Simulation summary

* zinc blende GaAs, vanadium substituting for gallium, charge -1, spin 3/2, about C3v symmetry, nucleus: As with 4 Ga at 2.44 to 2.45 Å, 6.08 Å from the atom with the most spin, mean of 3 alike: HSE06 (remark: the isotropic part lacks core polarization; in a test radical the isotropic part was over 25% off the all-electron value) A$_{iso}$(⁷⁵As) 9.79 MHz, b(⁷⁵As) (anisotropic hf term, A∥ = a + 2b) -0.19 MHz